Calculations on AlTe (F-43m) with RPA@r2SCAN yield a relative energy E_rel (reference: R3m structure) of 619.9 meV per atom.
Calculations on AlSe (C2/m) with PET-OMAD-S (machine-learned potential) (remark: doubtful: it includes the strain energy of another functional's geometry) yield a relative energy E_rel (reference: R3m structure) of 40.22 meV per atom.
With MACE-MPA-0 (machine-learned potential), we obtain for ordered Cd0.5Zn0.5Te (P-4m2) a relative energy E_rel (reference: R3m structure) of -7.36 meV per atom.
Calculations on MgTe (F-43m) with TM yield a relative energy E_rel (reference: R3m structure) of 0.46 meV per atom.
Calculations on GeC (P4_2/mnm) with PBEsol+SOC (remark: doubtful: it includes the strain energy of another functional's geometry) yield a relative energy E_rel (reference: R3m structure) of 103.3 meV per atom.